DFT results

| Formula | Symmetry | System | Functional | Remark | Result | experiment |
|---|---|---|---|---|---|---|
| Ba2Ag4Zn3Ga | C222, orthorhombic | Pt(Ag) defect (site 1 of 3), 1-in-12 replacement | DFT-LDA | doubtful: it includes the strain energy of another functional's geometry | substitution energy E_sub -1.08 eV | - |
| Sc2ZrNi4Si4 | Immm, orthorhombic | Pb(Si) defect (6-fold site), 1-in-16 replacement | vdW-DF3-opt2 | - | density of states within about 0.4 eV of the Fermi energy 0.552 states/eV per atom | - |
| Al2O3 | Pbcn | P substituting for O (site 1 of 2), 1 in 24 | DFT-LDA | - | calculated largest energy gap near the Fermi level 2.368 eV; calculated gap between the highest occupied and lowest unoccupied levels 0.386 eV | undoped Al2O3 (phase not stated): band gap = 8.7 eV |
| Co4Pt5Zn | P4/mmm, tetragonal | - | DFT-LDA | - | formation energy from the elements -0.13 eV atom⁻¹ | - |